{"compound": "Ba3Cu2As4", "space_group": "C2/m", "method": "WC", "density of states within about 0.2 eV of the Fermi energy [states/eV per atom]": 0.566}
{"compound": "WReS3Se", "space_group": "P3m1", "method": "rSCAN", "density of states within about 0.2 eV of the Fermi energy [states/eV per atom]": 0.356, "spin polarization near the Fermi level [%]": 62.04, "largest single-site spin moment (m_max) [μB]": 0.678}
{"compound": "C3 N1 Zr4", "space_group": "Pm-3m", "system": "constrained to the Ti4C3N lattice", "method": "r²SCAN", "remark": "doubtful", "density of states within about 0.2 eV of the Fermi energy [states/eV per atom]": 0.169}
{"compound": "AuCu3-type MgPd3", "method": "r²SCAN", "density of states within about 0.2 eV of the Fermi energy [states/eV per atom]": 0.891}